We ran HISS on a Si_3≡C• defect near the interface of SiO2 on the polar faces of 4H-SiC (0.8 Å into the 4H-SiC from interface 2, the C face, (000-1), of 4H-SiC against SiO2, total charge 0, reaction: C-H + H′2 → C-H′ + HH′) (remark: one path at one site in one model; the same calculation in HSE06 missed its lab check) and found that its energy of the initial state relative to the neutral passivated site alone and H2 in the gas is 0.08 eV, its energy of the transition state relative to the neutral passivated site alone and H2 in the gas is 3.91 eV and its energy of the final state relative to the neutral passivated site alone and H2 in the gas is 0.08 eV.

We ran HISS on a three-Ga-backed N dangling-bond trap near Si3N4 on polar-face GaN (0.8 Å into the GaN from interface 2, the N face, (000-1), of GaN against Si3N4, total charge 0, reaction: N-H + H′2 → N-H′ + HH′) (remark: one path at one site in one model; an end point may not be fully relaxed; the path dips below its start; not checked against measurements) and found that its energy of the initial state relative to the neutral passivated site alone and H2 in the gas is 0.34 eV.

We ran hybrid DFT (HSE06) on a Ga dangling bond (backed by three N) near the interface of SiO2 on the polar faces of GaN (0.7 Å into the GaN from interface 1, the Ga face, (0001), of GaN against SiO2, total charge 0, reaction: Ga-H + H′2 → Ga-H′ + HH′) (remark: one path at one site in one model; an end point may not be fully relaxed; not checked against measurements) and found that its energy of the initial state relative to the neutral passivated site alone and H2 in the gas is 0.56 eV.

When an N DB with two Si back bonds near the Si2N2O/(001) Si interface (4.6 Å into the amorphous Si2N2O from interface 1, total charge 0, reaction: N-H + H′2 → N-H′ + HH′) is calculated with DFT (r2SCAN) (remark: one path at one site in one model; not checked against measurements), the energy of the initial state relative to the neutral passivated site alone and H2 in the gas is 0.50 eV and the energy of the final state relative to the neutral passivated site alone and H2 in the gas is 0.50 eV.

When an N dangling bond (backed by two Si and one Ga) near the interface of Si3N4 on the polar faces of Al0.25Ga0.75N (1.1 Å into the amorphous Si3N4 from interface 1, the metal face, (0001), of Al0.25Ga0.75N against Si3N4, total charge 0, reaction: N-H + H′2 → N-H′ + HH′) is calculated with RPBE (remark: one path at one site in one model; an end point may not be fully relaxed; the path dips below its start; not checked against measurements), the energy of the initial state relative to the neutral passivated site alone and H2 in the gas is 2.31 eV.

We ran RPBE on a Ga DB (As_2O back-bonded) near Al2O3/In0.5Ga0.5As(001) with cation termination (0.5 Å into the In0.5Ga0.5As from interface 2, the lower cation-terminated (001) face of In0.5Ga0.5As against Al2O3, total charge 0, reaction: Ga-H + H′2 → Ga-H′ + HH′) (remark: one path at one site in one model; the reactants have a lower arrangement; not checked against measurements) and found that its energy of the initial state relative to the neutral passivated site alone and H2 in the gas is 0.78 eV.

When an N DB with two Si back bonds near the Si4O5N2/(001) Si interface (3.7 Å into the amorphous Si4O5N2 from interface 2, total charge 0, reaction: N-H + H′2 → N-H′ + HH′) is calculated with RPBE (remark: one path at one site in one model; not checked against measurements), the energy of the initial state relative to the neutral passivated site alone and H2 in the gas is 0.12 eV, the energy of the transition state relative to the neutral passivated site alone and H2 in the gas is 3.40 eV and the energy of the final state relative to the neutral passivated site alone and H2 in the gas is 0.38 eV.

When a Si dangling bond (backed by three Si, a centre of the Pb family) near the interface of SiO2 on Si(001) (model 2) (1.2 Å into the Si from interface 2, total charge 0, reaction: Si-H + H′2 → Si-H′ + HH′) is calculated with DFT (r2SCAN) (remark: one path at one site in one model; the reactants have a lower arrangement; the same calculation in HSE06 missed its lab check), the energy of the initial state relative to the neutral passivated site alone and H2 in the gas is 0.44 eV.

When a Si dangling bond back-bonded to three Si atoms near the Al2O3/Si(001) interface (0.9 Å into the Si from interface 1, the upper (001) face of Si against Al2O3, total charge 0, reaction: Si-H + H′2 → Si-H′ + HH′) is calculated with hybrid DFT (HSE06) (remark: one path at one site in one model; this method missed its lab check), the energy of the initial state relative to the neutral passivated site alone and H2 in the gas is 0.38 eV and the energy of the final state relative to the neutral passivated site alone and H2 in the gas is 0.38 eV.

We ran r²SCAN+rVV10 on threefold-coordinated Si with back bonds to one Ge, one O and one Si near the interface of HfO2/SiO2 on Si-strained Si0.75Ge0.25(001) (0.6 Å into the Si0.75Ge0.25 from interface 1, the upper (001) face of Si0.75Ge0.25 against SiO2, total charge 0, reaction: Si-H + H′2 → Si-H′ + HH′) (remark: one path at one site in one model; the same calculation in HSE06 missed its lab check) and found that its energy of the initial state relative to the neutral passivated site alone and H2 in the gas is 0.47 eV and its energy of the final state relative to the neutral passivated site alone and H2 in the gas is 0.12 eV.